Simulation summary

Task: estimate the r2SCAN+rVV10 on rescaled PBEsol geometries result for the solute Si on the (111) surface of cubic cobalt metal (Co) (space group Fm-3m, no. 225) (unreconstructed, with the B step (close-packed, with a triangular microfacet), on the vicinal (332) surface with terraces 11.3 Å wide, one Si per 7.3 Å of step, with Si as an adatom on the terrace, in an hcp hollow).
Answer: magnetic moment of Si 0.2 μB